When PdNiSi in F-43m is calculated with PBE, the density is 7.316 g cm⁻³, the mean nearest-neighbour distance is 2.424 angstrom, the a is 5.598 angstrom and the Pd-site bond length averaged over the 4 nearest neighbours is 2.424 angstrom.
We ran LDA on HfSiCSn in P3m1 and found that its density is 8.147 g cm⁻³, its mean nearest-neighbour distance is 2.236 angstrom, its a is 3.188 angstrom, its unit cell dimension c is 15.62 angstrom and its average first-shell bond length around the Hf site is 2.732 angstrom.